First-principles data

Crystal, Symmetry, Case, Method, Result
monoclinic sodium azide, -, under 4.5 GPa, PET-OMat-S (machine-learned potential), volume 13 Å³/atom
Ag1 In1, #123, (100)-plane biaxial strain: +0.5%, PBE, lowest optical phonon at the zone centre (negative if imaginary) 74.10 cm⁻¹
O1 S3 Tl2 Y2, #6, -, PBEsol, calculated band gap 1.2 eV
cupric oxide, #131, "+2.4% [001] uniaxial strain, lateral dimensions fixed", LDA, lowest optical phonon at the zone centre (negative if imaginary) 173.9 cm⁻¹